amorphous Ga2O3 (a-Ga2O3), O atom (bonded to 3 Ga; 3.63 Å from the defect) at interstitial H (charge +1; as a hydroxyl; nearest metals Ga at 2.3 Å, Ga at 2.4 Å, Ga at 2.4 Å, Ga at 2.8 Å and Ga at 3.0 Å) by HSE06 on r2SCAN geometries (remark: such values missed their lab check; a learned potential made the glass) -> ¹⁷O QCC (C_Q) -5.91 MHz
low-density a-InGaZnO4 model with ρ = 5.24 g·cm⁻³, O atom (bonded to 1 In and 2 Ga; 3.02 Å from the defect) at interstitial H (charge -1; as H on metal; nearest metals In at 1.8 Å, In at 1.9 Å, Zn at 2.6 Å, Ga at 2.8 Å and In at 3.4 Å) by LAK on r2SCAN geometries (remark: such values missed their lab check; a learned potential made the glass; usually not the lowest form at this charge; includes a lasting rearrangement of the glass) -> ¹⁷O QCC (C_Q) 4.29 MHz
amorphous InGaZnO_x (In/Ga/Zn molar ratio 1/2/1), O atom (bonded to 1 In, 2 Ga and 1 Zn; 3.87 Å from the defect) at an O vacancy (charge +2; the missing O was bonded to 1 In, 1 Ga and 1 Zn; nearest metals Zn at 2.1 Å, Ga at 2.7 Å, In at 2.9 Å, Zn at 3.4 Å and Ga at 3.5 Å) by HSE06 on r2SCAN geometries (remark: such values missed their lab check; a learned potential made the glass; includes a lasting rearrangement of the glass) -> ¹⁷O QCC (C_Q) 4.78 MHz
amorphous indium gallium oxide with an atomic In:Ga ratio of 1:2, O atom (bonded to 3 Ga at 1.85 to 1.93 Å), pristine structure from quench run 2 by HSE06 on r2SCAN geometries (remark: such values missed their lab check; a learned potential made the glass) -> ¹⁷O QCC (C_Q) 4.92 MHz
amorphous In-Ga-Zn oxide (In:Ga:Zn = 2:1:1), O atom (bonded to 3 In and 1 Zn at 2.04 to 2.25 Å), defect-free, quenched sample 3 by r2SCAN with semicore states (remark: such values missed their lab check; a learned potential made the glass) -> ¹⁷O QCC (C_Q) -3.97 MHz
amorphous InGaZnO_x (In/Ga/Zn molar ratio 4/2/3), O atom (bonded to 1 In, 1 Ga and 1 Zn; to 2 In, 1 Ga and 1 Zn without the defect; 3.17 Å from the defect) at an O vacancy (charge +2; the missing O was bonded to 2 In and 1 Zn; nearest metals Zn at 2.0 Å, In at 2.4 Å, In at 2.6 Å, In at 3.1 Å and Zn at 3.1 Å) by HSE06 on r2SCAN geometries (remark: such values missed their lab check; a learned potential made the glass) -> ¹⁷O QCC (C_Q) 1.49 MHz
amorphous In-Ga oxide (In:Ga = 1:1), O atom (bonded to 1 In and 2 Ga; 3.57 Å from the defect) at interstitial H (charge +1; as a hydroxyl; nearest metals In at 2.7 Å, In at 2.7 Å, In at 2.9 Å, Ga at 2.9 Å and In at 3.0 Å) by LAK on r2SCAN geometries (remark: such values missed their lab check; a learned potential made the glass) -> ¹⁷O QCC (C_Q) 5.41 MHz
amorphous InGaZnO_x (In/Ga/Zn molar ratio 2/1/2), O atom (bonded to 1 In and 2 Ga; 2.96 Å from the defect) at an O vacancy (charge 0; the missing O was bonded to 1 In and 2 Ga; nearest metals Ga at 1.6 Å, Ga at 1.6 Å, In at 2.7 Å, Ga at 3.2 Å and Zn at 3.3 Å) by r²SCAN (remark: such values missed their lab check; a learned potential made the glass; the sign means little, as η is near 1) -> ¹⁷O QCC (C_Q) 4.67 MHz, EFG asymmetry parameter η 0.90